Calculated properties

[HSE06] (001) α-RhBi₂ surface, 9.3 Å film: calculated energy band gap = 0.00 eV [expt.: bulk RhBi2 (phase not stated): band gap 0 eV (a metal, no gap)]
[PBEsol+D3(BJ)] Cs2TeCl4Br2 in I4/mmm, neutral Cs vacancy, 36-atom cell, from the pure elements (remark: doubtful: it includes the strain energy of another functional's geometry): ΔEf = 5.19 eV
[PBEsol] Ba2PdGe in R3m, (11-20) surface, 4.5 Å film: workfunction = 2.78 eV
[HSE06] (001) orthorhombic VPt₅Ni₆ surface in #71, 11.3 Å film: electronic density of states near the Fermi level (within about 0.2 eV) = 0.772 states/eV per atom